InSb0.8125As0.1875/Ga0.375In0.625Sb heterostructure, coherently strained to (001)-oriented InSb0.8125As0.1875 by HSE06 + SOC (remark: a layer has next to no gap) → electron barrier from the first layer into the second 0.135 eV, hole barrier from the first layer into the second -0.108 eV, computed first layer's gap -0.016 eV, computed second layer's gap 0.011 eV
LaY0.5Al0.5O3/KNbO3 heterostructure, coherently strained to (001)-oriented LaY0.5Al0.5O3 by a dielectric-dependent hybrid + SOC (remark: this method failed a lab check: barrier for electrons) → electron barrier from the first layer into the second -3.650 eV
AlP0.8125As0.1875/GaP heterostructure, coherently strained to (001)-oriented GaP by HSE06 + SOC → electron barrier from the first layer into the second 0.617 eV, hole barrier from the first layer into the second -0.428 eV, computed first layer's gap 2.029 eV, computed second layer's gap 2.218 eV
Hg0.375Mg0.625S0.875Se0.125/Mg0.6875Hg0.3125S heterostructure, coherently strained to (001)-oriented MgS0.5Se0.5 by HSE06 + SOC → electron barrier from the first layer into the second 0.155 eV, hole barrier from the first layer into the second 0.156 eV, computed first layer's gap 2.260 eV, computed second layer's gap 2.570 eV
Al0.8125In0.1875As/AlP heterostructure, coherently strained to (001)-oriented GaAs by HSE06 + SOC → electron barrier from the first layer into the second -0.492 eV, hole barrier from the first layer into the second 0.530 eV, computed first layer's gap 1.848 eV, computed second layer's gap 1.886 eV
GaAs/In0.5Al0.5As0.0625P0.9375 on GaAs(001) by HSE06 + SOC → electron barrier from the first layer into the second 0.160 eV, hole barrier from the first layer into the second 0.711 eV, computed first layer's gap 1.304 eV, computed second layer's gap 2.175 eV
KTaO3/Ba0.5Sr0.5Hf0.5Sn0.5O3 heterostructure, coherently strained to (001)-oriented SrHfO3 by a dielectric-dependent hybrid + SOC (remark: this method failed a lab check: barrier for electrons) → electron barrier from the first layer into the second 2.597 eV
Al0.125Ga0.875As0.8125P0.1875/Al0.75In0.25As heterostructure, coherently strained to (001)-oriented GaAs by HSE06 + SOC → electron barrier from the first layer into the second 0.008 eV, hole barrier from the first layer into the second 0.186 eV, computed first layer's gap 1.596 eV, computed second layer's gap 1.791 eV
GaAs/Ga0.0625In0.9375P heterostructure, coherently strained to (001)-oriented GaAs by HSE06 + SOC → electron barrier from the first layer into the second -0.151 eV, hole barrier from the first layer into the second 0.301 eV, computed first layer's gap 1.304 eV, computed second layer's gap 1.454 eV
In0.1875Al0.25Ga0.5625As/GaAs heterostructure, coherently strained to (001)-oriented GaAs by HSE06 + SOC → electron barrier from the first layer into the second -0.061 eV, hole barrier from the first layer into the second -0.064 eV, computed first layer's gap 1.429 eV, computed second layer's gap 1.304 eV
In0.0625Al0.125Ga0.8125N/AlN heterostructure, coherently strained to (0001)-oriented GaN by HSE06 + SOC → electron barrier from the first layer into the second 1.405 eV, computed first layer's gap 3.163 eV, computed second layer's gap 5.080 eV
InAs/In0.25Al0.25Ga0.5Sb on InAs(001) by HSE06 + SOC → electron barrier from the first layer into the second 1.098 eV, hole barrier from the first layer into the second -0.597 eV, computed first layer's gap 0.300 eV, computed second layer's gap 0.801 eV
ZnS0.0625Se0.875Te0.0625/GaAs heterostructure, coherently strained to (110)-oriented GaAs by HSE06 + SOC (remark: this method failed a lab check: barrier for electrons) → electron barrier from the first layer into the second -0.077 eV
AlP0.125As0.875/Al0.9375In0.0625As heterostructure, coherently strained to (110)-oriented Al0.875Ga0.125As by HSE06 + SOC → electron barrier from the first layer into the second 0.067 eV, hole barrier from the first layer into the second -0.121 eV, computed first layer's gap 1.978 eV, computed second layer's gap 1.924 eV
PbSnO3/LaScO3 heterostructure, coherently strained to (001)-oriented LaScO3 by a dielectric-dependent hybrid + SOC (remark: this method failed a lab check: barrier for electrons) → electron barrier from the first layer into the second 2.502 eV
In0.25Ga0.75P0.8125Sb0.1875/GaAs heterostructure, coherently strained to (001)-oriented GaAs by HSE06 + SOC → electron barrier from the first layer into the second -0.249 eV, hole barrier from the first layer into the second -0.054 eV, computed first layer's gap 1.607 eV, computed second layer's gap 1.304 eV
InP/In0.8125Ga0.1875As0.5625P0.4375 heterostructure, coherently strained to (001)-oriented InP by HSE06 + SOC → electron barrier from the first layer into the second -0.207 eV, hole barrier from the first layer into the second -0.297 eV, computed first layer's gap 1.384 eV, computed second layer's gap 0.880 eV
β-Al0.75Ga1.25O3/β-Al0.25Ga1.75O3 on β-Ga2O3(001) by a dielectric-dependent hybrid + SOC → electron barrier from the first layer into the second -0.438 eV, computed first layer's gap 5.714 eV, computed second layer's gap 5.231 eV
Zn0.25Cd0.1875Mg0.5625S/Zn0.9375Mg0.0625S0.5Se0.5 heterostructure, coherently strained to (001)-oriented GaAs by HSE06 + SOC → electron barrier from the first layer into the second -0.057 eV, hole barrier from the first layer into the second -0.844 eV, computed first layer's gap 3.565 eV, computed second layer's gap 2.664 eV
In0.8125Ga0.1875As/InAs0.4375Sb0.5625 on GaSb(001) by HSE06 + SOC (remark: a layer has next to no gap) → electron barrier from the first layer into the second 0.271 eV, hole barrier from the first layer into the second -0.476 eV, computed first layer's gap 0.221 eV, computed second layer's gap 0.017 eV
MgS0.875Se0.125/In0.0625Al0.625Ga0.3125As0.9375Sb0.0625 on Ge(110) by HSE06 + SOC (remark: this method failed a lab check: barrier for electrons) → electron barrier from the first layer into the second -0.126 eV
GaAs/In0.125Al0.875As on GaAs(110) by HSE06 + SOC → electron barrier from the first layer into the second 0.097 eV, hole barrier from the first layer into the second 0.411 eV, computed first layer's gap 1.304 eV, computed second layer's gap 1.813 eV
CdSe0.875S0.125/CdTe0.5625S0.4375 heterostructure, coherently strained to (001)-oriented ZnTe by HSE06 + SOC → electron barrier from the first layer into the second 0.308 eV, hole barrier from the first layer into the second -0.552 eV, computed first layer's gap 1.444 eV, computed second layer's gap 1.200 eV
GaSb/AlSb0.625As0.375 heterostructure, coherently strained to (001)-oriented InAs by HSE06 + SOC → electron barrier from the first layer into the second 0.156 eV, hole barrier from the first layer into the second 0.591 eV, computed first layer's gap 0.610 eV, computed second layer's gap 1.357 eV